First-principles data

compound	space group	functional	result	observed
CaHfN2	R-3m	hybrid DFT (HSE06)	calculated direct band gap 2.31 eV	-
trigonal magnesium bismuthide	-	DFT (r2SCAN)	mass per unit volume 5.84 g/cm³; energy relative to competing phases 7 meV per atom; cohesive energy per atom 2.26 eV atom⁻¹	density 5.95 g/cm³